Simulation summary

With r2SCAN, we obtain for Ge4 Sc2 Ti3 [Pnma] a maximum local magnetic moment of 0.64 μ_B, a magnetization of 0.16 T, an absolute DOS spin polarization at E_F of 4 % and an energetic preference for ferromagnetism over the lowest-lying alternative ordering of 10 meV per magnetic atom.
With r2SCAN+U, we obtain for K3WO5 [P4/nmm] a maximum local magnetic moment of 0.92 μ_B, a magnetization of 0.00 T and an energetic preference for ferromagnetism over the lowest-lying alternative ordering of -3 meV per magnetic atom.
Calculations on Bi1 S3 V1 [Pnma] with r2SCAN+rVV10 yield a maximum local magnetic moment of 1.69 μ_B, a magnetization of 0.23 T and an energetic preference for ferromagnetism over the lowest-lying alternative ordering of 2 meV per magnetic atom.
Calculations on Ag1 Ca7 Cl4 Cu6 O12 [Amm2] with r2SCAN+rVV10 yield a maximum local magnetic moment of 0.37 μ_B, a magnetization of 0.00 T and an absolute DOS spin polarization at E_F of 1 %.
Calculations on Sr6Ru3O14 [P3] with r2SCAN+rVV10 yield a maximum local magnetic moment of 1.55 μ_B, a magnetization of 0.00 T and an energetic preference for ferromagnetism over the lowest-lying alternative ordering of -14 meV per magnetic atom.
With r2SCAN, we obtain for Al2TiV3O8 [R-3m] (remark: the magnetic order is undecided) a maximum local magnetic moment of 1.93 μ_B, a magnetization of 0.13 T, an absolute DOS spin polarization at E_F of 47 % and an energetic preference for ferromagnetism over the lowest-lying alternative ordering of -107 meV per magnetic atom.
With r2SCAN+U, we obtain for Ge1 Mg2 Mn1 O6 [R3] a maximum local magnetic moment of 2.63 μ_B, a magnetization of 0.37 T and an energetic preference for ferromagnetism over the lowest-lying alternative ordering of 5 meV per magnetic atom.
With r2SCAN, we obtain for Fe3 Ge2 Mn3 [P-6m2] a maximum local magnetic moment of 3.55 μ_B, a magnetization of 1.19 T, an absolute DOS spin polarization at E_F of 27 % and an energetic preference for ferromagnetism over the lowest-lying alternative ordering of -11 meV per magnetic atom.
With r2SCAN, we obtain for As1 Fe4 Ga1 [P-62m] a maximum local magnetic moment of 2.68 μ_B, a magnetization of 1.23 T, an absolute DOS spin polarization at E_F of 27 % and an energetic preference for ferromagnetism over the lowest-lying alternative ordering of 25.4 meV per magnetic atom.
Calculations on Mn2 O20 Ta6 Zn3 [P1] with r2SCAN+U yield a maximum local magnetic moment of 4.18 μ_B, a magnetization of 0.00 T and an energetic preference for ferromagnetism over the lowest-lying alternative ordering of -1 meV per magnetic atom.
Calculations on Ca2Sc3Ge3 [P63/mcm] with r2SCAN (remark: the magnetic order is undecided) yield a maximum local magnetic moment of 0.12 μ_B, a magnetization of 0.06 T and an absolute DOS spin polarization at E_F of 44 %.
Calculations on Ni1 Pd1 Ti6 [F4132] with r2SCAN (remark: the magnetic order is undecided) yield a maximum local magnetic moment of 0.40 μ_B, a magnetization of 0.00 T, an absolute DOS spin polarization at E_F of 3 % and an energetic preference for ferromagnetism over the lowest-lying alternative ordering of -6 meV per magnetic atom.
With r2SCAN, we obtain for Mn2Co8Pt10B [R-3m] a maximum local magnetic moment of 4.07 μ_B, a magnetization of 1.09 T, an absolute DOS spin polarization at E_F of 42 % and an energetic preference for ferromagnetism over the lowest-lying alternative ordering of 19 meV per magnetic atom.
With r2SCAN, we obtain for In8Ga6MoSiF32 [C2/m] a maximum local magnetic moment of 2.06 μ_B, a magnetization of 0.00 T and an energetic preference for ferromagnetism over the lowest-lying alternative ordering of -1 meV per magnetic atom.
Calculations on Pb2ZnNi3O6 [P4/nmm] with r2SCAN+U yield a maximum local magnetic moment of 1.66 μ_B, a magnetization of 0.00 T and an energetic preference for ferromagnetism over the lowest-lying alternative ordering of -88.4 meV per magnetic atom.
Calculations on Cs3Ti8O16 [C2/m] with r2SCAN (remark: the magnetic order is undecided) yield a maximum local magnetic moment of 0.32 μ_B, a magnetization of 0.09 T, an absolute DOS spin polarization at E_F of 100 % and an energetic preference for ferromagnetism over the lowest-lying alternative ordering of 0.0 meV per magnetic atom.